Computed values

[HSE06] Rb3Ga2F9 (P6_3/mmc): calculated energy gap = 8.32 eV
[r²SCAN] MoNi2Si2 (P4/mbm): calculated energy gap = 0.00 eV
[HSE06] Zn2MnNpO6 (R-3): calculated energy gap = 1.51 eV
[r²SCAN] ScWIr6 (P4/mmm): calculated energy gap = 0.00 eV
[HSE06] Rb2SrPuO4 (P2/m): calculated energy gap = 3.33 eV
[HSE06] C9H7ClO2 (P21/c): calculated energy gap = 5.77 eV
[r²SCAN+U] Rb2K3PuO6 (C2/m): calculated energy gap = 2.44 eV
[HSE06] LaSCl (P4/nmm): calculated energy gap = 3.74 eV